Calculated properties

Q: What does PBE0-D3(BJ)//ωB97X-D3(BJ) give for the gas-phase dissociative ionization e⁻ + BMe2(SiCl3) → BMe(SiCl3) + CH3⁺ + 2 e⁻ (remark: not checked against measurements)?
A: The thermochemical threshold at 0 K is 14.25 eV.